Formula & System & Functional & Remark & C_Q (e²qQ/h) of ¹⁷O [MHz] \\
\hline
InGaZnO$_4$ (amorphous) & O atom (bonded to 1 In and 2 Ga at 1.83 to 2.16 Å), pristine structure from quench run 5 & LAK on r²SCAN geometries & such values missed their lab check; a learned potential made the glass & 5.43 \\